Computed values

- amorphous InGaZnO4, O atom (bonded to 3 In and 1 Zn; 3.31 Å from the defect) at an O vacancy holding one H (charge +1; as H on metal; the missing O was bonded to 1 In and 2 Ga; nearest metals Ga at 1.9 Å, Ga at 2.1 Å, In at 2.3 Å, Zn at 2.8 Å and Zn at 3.1 Å): LAK on r2SCAN geometries (remark: such values missed their lab check; a learned potential made the glass; includes a lasting rearrangement of the glass) quadrupole coupling C_Q of ¹⁷O -2.29 MHz